We ran HSE on N_{i} (q = 0) in Ta3WS7Se (space group Cm, no. 8) (periodic cell with 36 atoms) and found that its DOS near EF (about ±0.4 eV) is 0.354 states/eV per atom.

We ran optB86b-vdW on Cd_{Mg} (next to 9 Mg and 3 Zr) in Mg3Zr2 (space group R-3m, no. 166) (doped with 16.7% cadmium) and found that its DOS near EF (about ±0.4 eV) is 0.770 states/eV per atom.

We ran GGA-PBEsol on TaVFe (space group P4/nbm, no. 125) and found that its DOS near EF (about ±0.4 eV) is 1.321 states/eV per atom.

We ran HSE on CrRhPtPd (space group P4mm, no. 99) and found that its DOS near EF (about ±0.4 eV) is 0.508 states/eV per atom and its maximum site-projected spin moment is 3.014 μB.

When Vac_{Pd} (q = 0) (site 6 of 6) in Pd15CuIn4 (space group P4/mmm, no. 123) (periodic cell with 40 atoms) is calculated with r2SCAN+D3(BJ)-ATM, the DOS near EF (about ±0.4 eV) is 0.719 states/eV per atom.

When B_{Al} (next to 1 N) in In3Al2N4As (space group Cm, no. 8) (1 out of 6) is calculated with OFR2, the DOS near EF (about ±0.4 eV) is 0.052 states/eV per atom.

We ran r²SCAN on Pb4ZnCdSn2Te8 (space group I4/mmm, no. 139) (remark: doubtful) and found that its DOS near EF (about ±0.4 eV) is 0.158 states/eV per atom.

We ran DFT-LDA on Ta2V3Mo (space group R-3m, no. 166) (remark: doubtful: the average over energy may be far from the value at the Fermi level itself, and can even change the other way) and found that its DOS near EF (about ±0.4 eV) is 0.777 states/eV per atom.

When Co2WSi2 (space group I4/mmm, no. 139) is calculated with r2SCAN+rVV10+SOC, the DOS near EF (about ±0.4 eV) is 0.649 states/eV per atom.

When Zn substituting for Al (next to 4 Rh and 4 Ru) in Ru3RhAl4 (space group P4/mmm) (1 in 16) is calculated with HSE, the DOS near EF (about ±0.4 eV) is 0.475 states/eV per atom.

When Ta_{Ti} (q = 0) in TiTaNbRu3 (space group P4mm, no. 99) (periodic cell with 24 atoms) is calculated with r²SCAN, the DOS near EF (about ±0.4 eV) is 0.693 states/eV per atom.

We ran GGA-PBEsol on Ir_{Co} in Heusler MnCo2Si (1 out of 16) and found that its DOS near EF (about ±0.4 eV) is 0.398 states/eV per atom, its spin polarization near EF is 57.33 %, its total spin magnetic moment of the cell is 40 μB and its maximum site-projected spin moment is 2.990 μB.

We ran r²SCAN on Zr12Ir2TeSe3 (space group P-6) and found that its DOS near EF (about ±0.4 eV) is 0.616 states/eV per atom and its mixing enthalpy with respect to P-62m Zr6IrTe2 and P-62m Zr6IrSe2 is 4.824 meV/atom.

We ran BEEF-vdW on In6Se7S (space group R-3m) (middle pair) and found that its DOS near EF (about ±0.4 eV) is 0.182 states/eV per atom.

We ran r²SCAN on Ge_{Sn} in MnCo2Sn (space group P4/mmm, no. 123) (doped with 25% germanium) and found that its DOS near EF (about ±0.4 eV) is 0.615 states/eV per atom, its spin polarization near EF is 3.41 %, its total spin magnetic moment of the cell is 20.22 μB and its maximum site-projected spin moment is 3.367 μB.

We ran GGA-PBEsol on S_{Bi} (8-fold site) in RuBi2O6 (space group C2/m, no. 12) (1 out of 8) and found that its DOS near EF (about ±0.4 eV) is 0.409 states/eV per atom.